[rev-vdW-DF2//r2SCAN+rVV10] OH-covered amorphous SiO2 (4.1 nm⁻²), etch step (*O)2SiF2 + HF(g) + NH3(g) → (*O)SiF3 + *OH + NH3(g) (HF breaking the Si-O back bond, with NH3 as the proton's relay; once the site has reacted with 1 HF), starting geometry around one Si atom: Si-F bonds of 1.57 and 1.57 Å, Si-O bonds of 1.61 and 1.61 Å, in a cell of 1.45 nm² (remark: not checked against measurements; one patch of a glass that a learned potential made; one site of one small amorphous model; the surface is metastable, as it has a lower form): energy of the separated products relative to the separated reactants = -0.32 eV, reaction energy from the separated reactants to the separated products, at the best site found = -0.58 eV, energy of the adsorbed products relative to the separated reactants, before desorption = -1.04 eV
[r2SCAN+rVV10] otherwise H-terminated Ge(110), reaction BH2* + H* → BH* + H2(g) (elimination from an adsorbed fragment; the group's H leaves with the other site's H, and its B atom bonds to that site) at two bonded surface atoms (Ge-BH2 and Ge-H), 1.36 nm² supercell (remark: not checked against measurements; other bonds change too): reaction energy ΔEr to the isolated products = 1.58 eV
[rev-vdW-DF2] surface reaction CH3C(O)2CHC(C)O_ads → CH3C(O)2CHCO_ads + C_ads over Rh(100) (remark: not checked against measurements): reaction energy E_rxn, non-interacting separate adsorbates = -1.08 eV
[RPBE//rev-vdW-DF2] SiF3CH3(ads) → SiF2CH3(ads) + F(ads) on C54-TiSi2(131) (Si/Ti termination, a < b < c) (remark: not checked against measurements): reaction energy E_rxn, non-interacting separate adsorbates = -0.78 eV